Computed values

Si dangling bond back-bonded to three Si atoms near the HfSiO4/Si(001) interface, 0.5 Å into the Si from interface 2, the lower (001) face of Si against HfSiO4, total charge -1, reaction: Si-H + H in a bond of the channel → bare Si + H2 by HISS (remark: one path at one site in one model; the bonds that change differ from those named; the same calculation in HSE06 missed its lab check) => energy of the initial state relative to the neutral dangling bond alone, H2 in the gas and an electron at the conduction edge of Si -0.44 eV, energy of the transition state relative to the neutral dangling bond alone, H2 in the gas and an electron at the conduction edge of Si 1.15 eV, energy of the final state relative to the neutral dangling bond alone, H2 in the gas and an electron at the conduction edge of Si 0.00 eV